Computed values

We ran vdW-DF2 on Zn substituting for Ga (site 1 of 3) in InGa5P4As2 in C222 (1 in 10) and found that its computed largest E_g near the Fermi energy is 0.767 eV and its computed HOMO-LUMO gap is 0.000 eV.

We ran SG4 on a nitrogen-for-carbon substitution (next to 1 Si and 3 Ti) in Ti2SiMoC4 in P3m1 (1 in 16) and found that its substitution energy is -2.80 eV.

We ran HSE06 hybrid DFT on CaBaTe4(100) surface in P4/nbm (3.4 Å film) and found that its computed lowest direct bandgap is 1.589 eV.

When BiCuSr(11-20) surface in P63/mmc (4.6 Å film) is calculated with GAM, the valence band maximum below the vacuum level is 3.63 eV.

When Co substituting for Te in α-TeO2 in P41212 (1 in 8) is calculated with optPBE-vdW, the cell spin magnetic moment is 3 μB and the largest local magnetic moment (spin contribution) is 1.959 μB.

We ran HSE06 hybrid DFT on neutral antisite nitrogen on the carbon sublattice (next to 6 Ti) in Ti2HfC2N in P3m1 (54-atom cell) and found that its electronic DOS in a window of about ±0.4 eV centered on the Fermi energy is 0.176 states/eV per atom.

When Sr4CdInSi2 in Pmm2 is calculated with r2SCAN meta-GGA, the electronic DOS in a window of about ±0.4 eV centered on the Fermi energy is 0.543 states/eV per atom.

When ZrSc3(110) surface in P4/mmm (4.5 Å film) is calculated with vdW-DF2 (remark: doubtful: it includes the strain energy of another functional's geometry), the surface energy per unit area is 1.03 J m⁻².

When SnInSr2(100) surface in P21/m (18.7 Å film) is calculated with r2SCAN+SOC, the electronic DOS in a window of about ±0.2 eV centered on the Fermi energy is 0.507 states/eV per atom.

We ran r2SCAN+SOC on YWN3 in Pmc21 (remark: doubtful: it includes the strain energy of another functional's geometry) and found that its E_form is -1.18 eV per atom.

We ran r2SCAN meta-GGA on the (110) surface of Co4Pt5Ni in P4/mmm (3.8 Å film) and found that its average nearest-neighbor distance ⟨d_NN⟩ is 2.557 angstrom, its height difference between the highest and lowest nuclei in the film is 1.885 angstrom and its minimum distance between any two atoms is 2.511 angstrom.

When MnMg2Se3(100) surface in Imm2 (6.3 Å film) is calculated with HSE06 hybrid DFT (remark: not the ground state), the valence band maximum below the vacuum level is 6.11 eV.

We ran MACE-MPA-0 (machine-learned potential) on Ir4Ag2Ni in Cm and found that its polycrystalline shear modulus in the Voigt-Reuss-Hill approximation is 83.33 GPa, its Young's modulus (Voigt–Reuss–Hill average) is 222.9 GPa, its ω_max(Γ) of the simulation cell is 188.5 cm-1, its Poisson's ratio (Voigt–Reuss–Hill average) is 0.338, its longitudinal wave velocity of the polycrystalline aggregate is 4.479 km s⁻¹ and its v_t (polycrystal) is 2.218 km s⁻¹.

When the (010) surface of Ga2AlP3 in Cc (5.8 Å film) is calculated with DFT-LDA, the valence band maximum below the vacuum level is 5.62 eV.

We ran r2SCAN meta-GGA on Cu8AgSe6 in R-3 and found that its cell length a is 6.799 angstrom and its c-axis lattice parameter is 20.84 angstrom.

We ran r2SCAN-L on W5Nb3Ta in Imm2 (remark: doubtful: it includes the strain energy of another functional's geometry) and found that its mixing energy relative to Nb4W5 and Ta4W5 in the I4/mmm structure is -0.066 meV atom⁻¹.